Simulation summary

r²SCAN+D3(BJ)-ATM run on umangite (Cu3Se2), +2% biaxial strain in the (001) plane finished: theoretical band gap = 0.0 eV
PBE run on VTiO4 (Cmmm), on the lattice of ZrTiO4 finished: density of states within about 0.2 eV of the Fermi level = 0.646 states/eV per atom, spin polarisation near the Fermi level = 100 %, largest spin moment on one atom = 0.922 μB
PBEsol run on SnWO5 (tin tungsten oxide) (No. 9) (remark: doubtful) finished: mean electron mass = 1.31 electron masses
PBE run on Hf2CoNi3Si4 (C222), -2.25% biaxial strain in the (100) plane finished: longest distance from Ni to its first shell of neighbours = 2.249 Å, strain normal to the (100) plane = 2.244 %